First-principles data

Ti(NMe2)4 adsorbed on bare GaAs(110), molecular adsorption, coverage 0.74 nm⁻² | RPBE-D3//r2SCAN+rVV10 (remark: the same calculation in r2SCAN+rVV10 missed its lab check) | Ead (negative values indicate attraction to the surface): -0.99 eV
InMe3 adsorbed on amorphous Si3N4 with 4.3 F and 4.3 NH per nm², molecular adsorption, coverage 0.86 nm⁻² | r2SCAN+rVV10 (remark: not checked against measurements; one small patch, and a learned potential made the glass; the surface is metastable, as it has a lower form) | Ead (negative values indicate attraction to the surface): -0.84 eV
Si2Cl6 adsorbed on hydroxylated bixbyite In2O3(111), with 3.4 bridging OH per nm², coverage 0.56 per nm², intact | RPBE-D3//r2SCAN+rVV10 (remark: not checked against measurements; at best metastable, as a reacted form is lower in r2SCAN+rVV10; a bond of the surface opens) | Ead (negative values indicate attraction to the surface): -1.44 eV
AlH(CH₃)₂ adsorbed on the Al-terminated (001) face of θ-CuAl₂ after chlorine preadsorption to 9.6 atoms per nm², in-plane cell area 1.46 nm² | RPBE//rev-vdW-DF2 (remark: the same calculation in rev-vdW-DF2 missed its lab check on clean surfaces; the surface itself rearranges; the layer rearranges into a higher form than its reference, and a lower one may exist; the layer has a lower arrangement that the search missed; may include a further rebuilding of the surface) | adsorption energy, with more negative values meaning stronger binding: -0.37 eV
Si(OEt)4 adsorbed on GaN(0001), with OH on three in four of the top Ga atoms and H2O on the rest, molecular adsorption, coverage 0.95 nm⁻² | r2SCAN+rVV10 (remark: not checked against measurements; the slab has an unscreened polarization field; the surface is metastable, as it has a lower form) | Ead (negative values indicate attraction to the surface): -1.08 eV
CO on the (110) surface of molybdenum precovered with 6.2 bromine atoms per nm², in-plane cell area 1.12 nm² | r2SCAN+rVV10//rev-vdW-DF2 (remark: the same calculation in rev-vdW-DF2 missed its lab check on clean surfaces) | adsorption energy, with more negative values meaning stronger binding: -2.01 eV | ΔΔE_ads vs. clean surface (positive = weaker binding): 0.16 eV
SiHCl₃ on the bare (10-10) surface of wurtzite ZnO, molecular adsorption, coverage 0.75 nm⁻² | ωB97M-V//r2SCAN+rVV10 (remark: not checked against measurements; at best metastable, as a reacted form is lower in r2SCAN+rVV10) | Ead (negative values indicate attraction to the surface): -2.06 eV
CH3C(CH2)CH3 adsorbed on Al-terminated Ni2Al3(10-11) | optB88-vdW//rev-vdW-DF2 (remark: the same calculation in rev-vdW-DF2 missed its lab check) | adsorption energy, with more negative values meaning stronger binding: -1.56 eV | E_f (vs. CH₄(g), H₂(g)): 1.71 eV
CO adsorbed on unpassivated 4H-SiC(11-20), molecular adsorption, coverage 0.93 nm⁻² | r2SCAN+rVV10 (remark: this method missed its lab check) | Ead (negative values indicate attraction to the surface): -1.39 eV
IrF6 adsorbed on Ir(211) precovered with 7.3 NH per nm², 1.09 nm² cell | rev-vdW-DF2 (remark: this method missed its lab check on clean surfaces; includes a transfer of charge that depends on the cell, and is probably overstated) | adsorption energy, with more negative values meaning stronger binding: -3.20 eV
SiH2(NHtBu)2 adsorbed on fluorinated bixbyite Y2O3(111), with 3.1 bridging F per nm², molecular adsorption, coverage 0.52 nm⁻² | rev-vdW-DF2//r2SCAN+rVV10 (remark: not checked against measurements) | Ead (negative values indicate attraction to the surface): -1.72 eV
(EtCp)Al(N(CH₃)₂)2 on Al/Ru-terminated RuAl(110) | r2SCAN+rVV10//rev-vdW-DF2 (remark: the same calculation in rev-vdW-DF2 missed its lab check; an adsorbate's ring lies on the surface, and has nearly left its metal; the slab's lower magnetic state isn't used) | adsorption energy, with more negative values meaning stronger binding: -4.58 eV | formation energy (reference phases: Al(s), CH₄(g), NH₃(g), H₂(g)): 7.12 eV